DFT-LDA run on GaAl3B2N6 (Cm), neutral Ga-on-Al antisite (site 1 of 3), 36-atom cell, from the pure elements (remark: doubtful: it includes the strain energy of another functional's geometry) finished: E_form = 1.9 eV
DFT (PBE) run on orthorhombic CoMnSi(100) surface, film thickness 11.4 Å finished: density of states within about 0.2 eV of the Fermi energy = 0.580 states/eV per atom, electron spin polarization in an energy window around E_F = -15.75 %, maximum site-projected spin moment = 3.366 Bohr magnetons